formula  space group  theory  remark  result  observed
HfSTe  P3m1  PBE+D3(BJ)  -  mean carrier speed at the Fermi energy 3.877 10⁵ m/s  -
CsCl-type CoFe  -  DFT-LDA  doubtful  mean carrier speed at the Fermi energy 3.112 10⁵ m/s  -
LiBeIrCu  F-43m  GGA-PBE  -  mean carrier speed at the Fermi energy 8.629 10⁵ m/s  -
MoCo  P4/mmm  AM05  -  mean carrier speed at the Fermi energy 5.287 10⁵ m/s  -
L21 Co2MnSi  -  DFT-LDA  doubtful  mean carrier speed at the Fermi energy 3.961 10⁵ m/s  -
awaruite (Ni3Fe)  -  vdW-DF-C09  doubtful  mean carrier speed at the Fermi energy 2.964 10⁵ m/s  -
NiAs-type vanadium monophosphide  -  rev-vdW-DF2  doubtful  mean carrier speed at the Fermi energy 2.482 10⁵ m/s  -
B2 IrAl  -  GGA-PBEsol  -  mean carrier speed at the Fermi energy 4.586 10⁵ m/s  -
L12 AuCu3  Pm-3m  revPBE  doubtful  mean carrier speed at the Fermi energy 8.711 10⁵ m/s  -
EuO  Fm-3m  DFT-LDA  -  mean carrier speed at the Fermi energy 1.719 10⁵ m/s; largest local magnetic moment (spin contribution) 7.101 Bohr magnetons  ordered moment 6.9 μB (rock salt, for Eu)
NiCu  P-6m2  GGA-PBEsol  -  mean carrier speed at the Fermi energy 3.543 10⁵ m/s  -